Computed values

crystal & space group & functional & remark & hole conductivity effective mass (directional harmonic mean) [m0] \\
\hline
KCdTlCl6 & P312 & MS-PBEl & doubtful & 3.891 \\
RhLuF₆ & #148 & WC & doubtful & 4.367 \\